Computed values

Compound & System & Functional & Remark & ρ₀λ product along a (constant mean free path approximation) [×10⁻¹⁶ Ω m²] & ρλ along the c axis at constant λ [×10⁻¹⁶ Ω m²] & (ρ₀λ)_avg, average over transport directions, constant mean free path [×10⁻¹⁶ Ω m²] \\
\hline
D022 Al$_3$Hf & D0_22 structure & PBEsol & not checked against measurements & 14.8 & 16.0 & 15.2 \\